DFT results

We ran PET-MAD-S 1.6 (machine-learned potential) on wurtzite MgSe (P6_3mc) and found that its mean atomic volume is 26.4 Å³ per atom.
We ran r²SCAN on LaO (F-43m) and found that its mean atomic volume is 22.6 Å³ per atom.